[DFT-r2SCAN] Cd₃Pb₄S₂Se₄Te in Cm, #8 (remark: doubtful: the cell and its end members may not have kept one structure): enthalpy of mixing ΔH_mix from the Cm end members Pb₄Cd₃S₃Se₄ and Pb₄Cd₃Te₃Se₄ = 0.250 meV atom⁻¹